Sc(N(CH3)2)3 adsorbed on Sc/Si-terminated ScSi(010) (axes c < a < b) by rev-vdW-DF2 (remark: the program warned about an electronic state) => shortest Sc–Si bond length between adsorbate and surface 2.63 Å, shortest bond from adsorbate Sc to surface Sc 3.05 Å, shortest N–Sc bond length between adsorbate and surface 2.28 Å, longest intra-adsorbate Sc-N bond length 2.21 Å, longest intra-adsorbate C-N bond length 1.47 Å, Sc-C bond length of the adsorbed species 2.70 Å
amorphous phase of In-Ga-Zn-O with 5:1:3 cation stoichiometry, O atom (bonded to 2 In, 1 Ga and 1 Zn; 3.78 Å from the defect) at an O vacancy (charge 0; the missing O was bonded to 3 In and 1 Zn; nearest metals Zn at 1.6 Å, In at 2.0 Å, In at 2.2 Å, In at 2.4 Å and In at 3.6 Å) by DFT-r2SCAN (remark: not checked against measurements; a learned potential made the glass; it may ionize in a larger cell; with the core hole its sign may differ) => O 1s binding energy shift without final-state effects, relative to the O average in the defect-free film 0.70 eV, defect-induced initial-state shift in the O 1s binding energy of the same atom 0.07 eV
polar orthorhombic (Pca21) Hf0.5Zr0.5O2 with In on 12.5% of the cation sites and Ta on 12.5% of the cation sites, stress-free, one quasi-random Hf12Zr12In4Ta4O64 cell, lowest unconstrained path found for polarization reversal in 32 formula units by r²SCAN+rVV10 (remark: not checked against measurements) => ferroelectric switching barrier 48.4 meV per formula unit
SiOCH, modeled as methylated amorphous SiO2 with 2.8 Si-CH3 and 1.4 OH per nm², (1-ethyl-1,4-cyclohexadiene)(ethylbenzene)ruthenium adsorbed on a full inhibitor layer of bis(dimethylamino)dimethylsilane (bound by SiMe2(NMe2)2 + H* → SiC4H12N* + C2H7N; 0.7 per nm²), 1.45 nm² surface unit cell, gas-phase pressure of 10 Pa by transition-state theory on rev-vdW-DF2//r²SCAN+rVV10 (remark: not checked against measurements; one patch of a glass that a learned potential made; the slab may have a lower form; with estimated vibrations) => log₁₀ of the equilibrium fractional surface coverage of the undissociated molecule at 250 °C, reactions excluded -9.8
Hf0.5Zr0.5O2 (polar orthorhombic Pca2₁) doped with Sr on 3.12% of the cation sublattice and charge-balanced by vacancies on 1.56% of O sites, coherently strained (111) film, +3% biaxial, disorder represented by one Zr16Hf15SrO63 quasirandom cell, single ferroelectric domain, 1-axis long, 3-axis parallel to the fluorite-referenced polarization by DFT-PBEsol (remark: not checked against measurements) => C44 64 GPa, C55 36 GPa, C66 74 GPa
Cl-terminated rutile TiO2(110) with terminal and bridging chlorine coverages of 2.6 and 2.6 nm⁻², respectively, etch step *TiCl2 + *O + HF(g) + H2O(g) → *TiCl2-F + *O-H + H2O(g) (HF splitting its H-F bond over TiCl2 and O, with H2O as the proton's relay), reactant geometry around one Ti of the site: r(Ti-O) = 1.83, 1.84, 1.96, 2.01 Å, r(Ti-Cl) = 2.47, 2.50 Å, in-plane cell area 1.15 nm² by r²SCAN+rVV10 (remark: includes the strain of a crowded layer; sensitive to the slab's thickness; the saddle covers only a later part of the step) => ZPE correction to the activation energy from the adsorbed state 0.00 eV, zero-point correction to the apparent activation barrier, measured from the separated reactants 0.16 eV
gaseous ZrF3Cl by PBE0-D3(BJ) => R(Zr-F), central atom-ligand 1.884 Å, R(Zr-Cl), central atom-ligand 2.342 Å, intrinsic atomic orbital partial charge on the central zirconium 1.82 e, QTAIM charge on the central Zr 2.69 e
the reaction NHNH* → NHN* + H* on Pt(111) by r²SCAN+rVV10//rev-vdW-DF2 (remark: the same calculation in rev-vdW-DF2 missed its lab check) => Ea from the adsorbed reactant 0.79 eV, transition-state energy relative to the gas-phase reactant -1.19 eV